First-principles data

compound; space group; system; functional; remark; result
HgTeSe₂; C2/m; two-dimensional (2D) nanosheet, thickness 1 layer; LDA; -; ionization potential 5.6 eV
ordered YTe₀.₅S₀.₅; P6₃/mmc; V_S (q = 0) center, 32-atom supercell, elemental reference states; PBEsol; -; formation energy 5.0 eV
tungsten titanium oxide (WTiO₄); -; (110)-cut slab, film thickness ca. 7 Å, Miller indices {100} referred to the underlying tetragonal lattice; optPBE-vdW; -; density of states within about 0.2 eV of the Fermi level 0.338 states/eV per atom
intermetallic MgLa₂Cu₃Zn₄; P4̄m2; Cu_Mg (q = 0) center, 40 atoms per supercell; HSE06; -; density of states within about 0.4 eV of the Fermi level 0.603 states/eV per atom
NbTi₂CN₂; I4/mmm; -; PBEsol+DMFT; -; "largest lasting moment of a d shell in the paramagnet 0.067 μB; largest instantaneous moment of a d shell 1.638 μB; mass enhancement of the quasiparticles 1.141"
intermetallic NiAg₃Cu₂Al₈; Pm; -; EAM (force field); doubtful: it relaxed to a cell whose proportions differ from the given one's by over 8%; "shear modulus (Hill average) 35.43 GPa; Young's modulus (Hill average) 95.87 GPa; highest zone-centre vibration of the computed cell 312.4 cm⁻¹; energy of mixing from Ag2CuAl4 and Ni2CuAl4 in the R3m structure 4.903 meV/atom; Poisson's ratio (Hill average) 0.353; longitudinal speed of sound in a polycrystal 5.338 km/s"
lanthanum rhodium germanide (LaRh₆Ge₄); P6̄m2; -; PBEsol; -; density of states within about 0.4 eV of the Fermi level 0.416 states/eV per atom
titanium nickel silicide (Ti₂Ni₃Si₄); Cmce; (110)-oriented surface, film thickness 7.0 Å; WC; -; calculated band gap 0.0 eV
vanadium hafnium tantalum carbide (VHf₂TaC₄); R3̄m; (112̄0)-oriented surface, film thickness 4.7 Å; PBEsol; -; work function 4.0 eV
intermetallic MoCo₂Al; P4/mmm; (110)-oriented surface, film thickness 3.8 Å; HISS; doubtful: it includes the strain energy of another functional's geometry; surface energy 2.9 J/m2
titanium aluminum antimonide (Ti₁₀Al₃Sb₃); P6̄2m; Arᵢ (q = 0) center, 32 atoms per supercell; PBEsol; -; density of states within about 0.4 eV of the Fermi level 0.787 states/eV per atom
Y₈SiSe₃S₄; R3̄m; I_Se center, 1 of 6 replaced; PET-MAD-S 1.6 (machine-learned potential); -; substitution energy 2.5 eV